Computed values

monoclinic Cu2SiS3 by GW (G₀W₀@r2SCAN) → Z_VBM 0.72, quasiparticle renormalization factor Z at the CBM 0.78
Pb7SnTe8 (Fm-3m) by GW (G₀W₀@r2SCAN) → Z_VBM 0.77, quasiparticle renormalization factor Z at the CBM 0.78